First-principles data

Within PBEsol, Mn3Co3Ni2N2 (space group P4mm) is found to have a magnetic moment of 1.2 Bohr magnetons per atom. MgHgTe10 (space group C2/m) was studied in LDA, where its atomic volume equals 31 Å3/atom.